{"formula": "Ga2 La7 Ru2", "sg": "Imm2", "xc": "DFT (r2SCAN)", "La 5d partial density of states at the Fermi level per eV per La atom": 0.63, "La 4f partial density of states at the Fermi level per eV per La atom": 0.066, "Ru 4d partial density of states at the Fermi level per eV per Ru atom": 0.20, "Ga 4s partial density of states at the Fermi level per eV per Ga atom": 0.012, "Ga 4p partial density of states at the Fermi level per eV per Ga atom": 0.28}
{"formula": "B5 Co1 Ho1 O10", "sg": "P21/c", "xc": "r2SCAN+U", "average atomic basin volume of holmium from Bader analysis [Å^3]": 12.7, "average atomic basin volume of cobalt from Bader analysis [Å^3]": 9.7, "average atomic basin volume of boron from Bader analysis [Å^3]": 1.3, "average atomic basin volume of oxygen from Bader analysis [Å^3]": 12.2}
{"formula": "La1 Li1 Pd1 Sn1", "sg": "F-43m", "xc": "r2SCAN shifted to the HSE06 gap", "589 nm absorption coefficient due to k-conserving transitions [per μm]": 56, "ideal solar cell efficiency for a 0.5 μm thick absorber with direct absorption only [%]": 6.1}
{"formula": "Mg3 Sr1", "sg": "Fm-3m", "xc": "DFT (r2SCAN)", "reflectivity (450 nm) [%]": 72, "reflectivity (550 nm) [%]": 69, "reflectivity (633 nm) [%]": 67, "reflectivity (650 nm) [%]": 66}
{"formula": "BaSn2Te3", "sg": "C2/c", "xc": "r2SCAN+rVV10", "shortest Sn–Te bond length [Å]": 3.02, "shortest Ba–Te bond length [Å]": 3.35}
{"formula": "Rh6 Ru1 V1", "sg": "P4/mmm", "xc": "DFT (r2SCAN)", "L*": 90, "a* value": 0.00, "CIELAB b* (+ yellow, − blue)": 0.00, "metric chroma C*_ab": 1}
{"formula": "H2 Rb2 Se1 Te1", "sg": "Pm", "xc": "r2SCAN+rVV10", "density-of-states mass of conduction electrons [m0]": 0.55, "effective conduction band density of states (300 K) [cm^-3]": 1e+19, "spacing of the two lowest CBs [eV]": 0.23, "hole effective mass m_h* [m0]": 1.4, "effective hole mass for density of states calculations [m0]": 2.0, "hole effective density of states (Nv) at 300 K [cm^-3]": 7e+19}
{"formula": "Fe5 Ni1 Si2", "sg": "P-4m2", "xc": "DFT (r2SCAN)", "ΔH_f [eV/atom]": -0.3}